DFT results

the study of a defect (r²SCAN, against HSE06's band edges) run on PbZrO3 (Pbam), interstitial Mg finished: formation energy of the defect with the Fermi level at mid-gap, under growth conditions that favour it = 1.84 eV, formation energy of the interstitial with the Fermi level at midgap, referenced to the pure element = -1.61 eV
the study of a defect (r²SCAN+rVV10, against HSE06's band edges) run on TeSe (P1), palladium interstitial defect finished: formation energy of the defect with the Fermi level at mid-gap, under growth conditions that favour it = 1.36 eV, formation energy of the interstitial with the Fermi level at midgap, referenced to the pure element = 0.36 eV
the study of a defect (r²SCAN, against HSE06's band edges) run on Sr5Ga6O14 (P21/c), antimony-for-gallium substitution finished: formation energy of the defect with the Fermi level at mid-gap, under growth conditions that favour it = 1.37 eV
the study of a defect (r²SCAN, against HSE06's band edges) run on Cu2CdSiSe4 (Pmn21), fluorine interstitial defect finished: formation energy of the defect with the Fermi level at mid-gap, under growth conditions that favour it = 1.40 eV, formation energy of the interstitial with the Fermi level at midgap, referenced to the pure element = -2.71 eV
the study of a defect (r²SCAN, against HSE06's band edges) run on BaSn3O4 (P-62c), hydrogen interstitial defect finished: formation energy of the defect with the Fermi level at mid-gap, under growth conditions that favour it = 1.35 eV
the study of a defect (r²SCAN+rVV10, against HSE06's band edges) run on HgIn4As4Se (R3m), beryllium interstitial defect finished: formation energy of the defect with the Fermi level at mid-gap, under growth conditions that favour it = 0.82 eV, formation energy of the interstitial with the Fermi level at midgap, referenced to the pure element = -0.42 eV
the study of a defect (r²SCAN+rVV10, against HSE06's band edges) run on Ge2As2Se5 (P-3m1), tin-for-arsenic substitution finished: formation energy of the defect with the Fermi level at mid-gap, under growth conditions that favour it = -0.12 eV, mid-gap defect formation energy minimised over sites and allowed chemical potentials = -0.12 eV
the study of a defect (r²SCAN, against HSE06's band edges) run on Ag3Cu3P2S8 (P1), palladium-for-silver substitution finished: formation energy of the defect with the Fermi level at mid-gap, under growth conditions that favour it = 1.03 eV
the study of a defect (r²SCAN, against HSE06's band edges) run on chalcopyrite ZnSnP2 (I-42d), Li on Zn's site finished: formation energy of the defect with the Fermi level at mid-gap, under growth conditions that favour it = 0.43 eV
the study of a defect (r²SCAN, against HSE06's band edges) run on Ba7Sr5Mo4N16 (P21), Zr on Mo's site finished: formation energy of the defect with the Fermi level at mid-gap, under growth conditions that favour it = 2.33 eV
the study of a defect (r²SCAN, against HSE06's band edges) run on Li2TaNbO6 (R3), oxygen vacancy defect finished: formation energy of the defect with the Fermi level at mid-gap, under growth conditions that favour it = -0.38 eV
the study of a defect (r²SCAN, against HSE06's band edges) run on ferroelectric orthorhombic ZrO2, magnesium-for-zirconium substitution finished: formation energy of the defect with the Fermi level at mid-gap, under growth conditions that favour it = 0.10 eV
the study of a defect (r²SCAN, against HSE06's band edges) run on Ag2HgSiSeS3 (Cm), tin-for-selenium substitution finished: formation energy of the defect with the Fermi level at mid-gap, under growth conditions that favour it = 1.74 eV, mid-gap defect formation energy minimised over sites and allowed chemical potentials = 1.74 eV
the study of a defect (r²SCAN+rVV10, against HSE06's band edges) run on Cu2InAlTe4 (I-4), ruthenium-for-copper substitution finished: formation energy of the defect with the Fermi level at mid-gap, under growth conditions that favour it = 2.57 eV
the study of a defect (r²SCAN, against HSE06's band edges) run on dolomite-type SrSn(BO3)2, sulfur interstitial defect finished: formation energy of the defect with the Fermi level at mid-gap, under growth conditions that favour it = 3.95 eV, formation energy of the interstitial with the Fermi level at midgap, referenced to the pure element = 3.71 eV
the study of a defect (r²SCAN, against HSE06's band edges, with one trapped carrier's self-interaction removed) run on InAl3N4 (Cm), Ag on In's site finished: formation energy of the defect with the Fermi level at mid-gap, under growth conditions that favour it = 4.32 eV
the study of a defect (r²SCAN, against HSE06's band edges) run on Bi2Mg4O9 (P-3c1), nickel interstitial defect finished: formation energy of the defect with the Fermi level at mid-gap, under growth conditions that favour it = 0.94 eV, formation energy of the interstitial with the Fermi level at midgap, referenced to the pure element = -2.23 eV
the study of a defect (r²SCAN, against HSE06's band edges, with one trapped carrier's self-interaction removed) run on post-perovskite MgGeO3 (Cmcm), beryllium interstitial defect finished: formation energy of the defect with the Fermi level at mid-gap, under growth conditions that favour it = 1.08 eV, formation energy of the interstitial with the Fermi level at midgap, referenced to the pure element = -2.19 eV
the study of a defect (r²SCAN, against HSE06's band edges) run on rock-salt MgO, fluorine interstitial defect finished: formation energy of the defect with the Fermi level at mid-gap, under growth conditions that favour it = 4.77 eV, formation energy of the interstitial with the Fermi level at midgap, referenced to the pure element = 1.44 eV
the study of a defect (r²SCAN, against HSE06's band edges) run on LuBiO4 (P4/nbm), iodine interstitial defect finished: formation energy of the defect with the Fermi level at mid-gap, under growth conditions that favour it = 2.06 eV, formation energy of the interstitial with the Fermi level at midgap, referenced to the pure element = 0.68 eV
the study of a defect (r²SCAN+rVV10, against HSE06's band edges) run on Mg3Se2S (Cc), vanadium-for-magnesium substitution finished: formation energy of the defect with the Fermi level at mid-gap, under growth conditions that favour it = 1.14 eV
the study of a defect (r²SCAN, against HSE06's band edges) run on Ag2HgSiTe4 (I-42m), interstitial Be finished: formation energy of the defect with the Fermi level at mid-gap, under growth conditions that favour it = 1.56 eV, formation energy of the interstitial with the Fermi level at midgap, referenced to the pure element = 0.62 eV
the study of a defect (r²SCAN, against HSE06's band edges) run on MgMo2O7 (P21/c), interstitial Ag finished: formation energy of the defect with the Fermi level at mid-gap, under growth conditions that favour it = 0.19 eV, formation energy of the interstitial with the Fermi level at midgap, referenced to the pure element = 0.19 eV
the study of a defect (r²SCAN+rVV10, against HSE06's band edges) run on Bi2OS2 (P4/nmm), silver interstitial defect finished: formation energy of the defect with the Fermi level at mid-gap, under growth conditions that favour it = 0.76 eV, formation energy of the interstitial with the Fermi level at midgap, referenced to the pure element = 0.76 eV
the study of a defect (r²SCAN+rVV10, against HSE06's band edges, with one trapped carrier's self-interaction removed) run on TaTeCl9 (C2/c), zirconium-for-tantalum substitution finished: formation energy of the defect with the Fermi level at mid-gap, under growth conditions that favour it = 0.90 eV
the study of a defect (r²SCAN, against HSE06's band edges) run on Cu6Zn3Sn3Se4S8 (Cm), cobalt-for-copper substitution finished: formation energy of the defect with the Fermi level at mid-gap, under growth conditions that favour it = 0.30 eV
the study of a defect (r²SCAN+rVV10, against HSE06's band edges) run on alpha-PtO2 (P-3m1), carbon-for-oxygen substitution finished: formation energy of the defect with the Fermi level at mid-gap, under growth conditions that favour it = 5.79 eV
the study of a defect (r²SCAN, against HSE06's band edges) run on Ba2CaO3 (P-3m1), oxygen self-interstitial finished: formation energy of the defect with the Fermi level at mid-gap, under growth conditions that favour it = 1.04 eV, formation energy of the interstitial with the Fermi level at midgap, referenced to the pure element = -0.06 eV
the study of a defect (r²SCAN+rVV10, against HSE06's band edges) run on NiAs-type MgTe (P63/mmc), Br on Te's site finished: formation energy of the defect with the Fermi level at mid-gap, under growth conditions that favour it = -0.28 eV
the study of a defect (r²SCAN, against HSE06's band edges) run on ZrSnO4 (Cmmm), interstitial Cu finished: formation energy of the defect with the Fermi level at mid-gap, under growth conditions that favour it = 0.96 eV, formation energy of the interstitial with the Fermi level at midgap, referenced to the pure element = 0.96 eV
the study of a defect (r²SCAN+rVV10, against HSE06's band edges) run on Hg2CdTe3 (Cc), chlorine interstitial defect finished: formation energy of the defect with the Fermi level at mid-gap, under growth conditions that favour it = 1.52 eV, formation energy of the interstitial with the Fermi level at midgap, referenced to the pure element = -0.11 eV
the study of a defect (r²SCAN, against HSE06's band edges) run on MgBeSe2 (I-42d), bismuth-for-selenium substitution finished: formation energy of the defect with the Fermi level at mid-gap, under growth conditions that favour it = 2.17 eV